ωB97M-V//ωB97X-D3(BJ) run on gas-phase ion-pair formation e⁻ + GaH2(NMe2) → GaH2⁺ + NMe2⁻ + e⁻ (remark: not checked against measurements) finished: thermochemical threshold at 0 K = 9.89 eV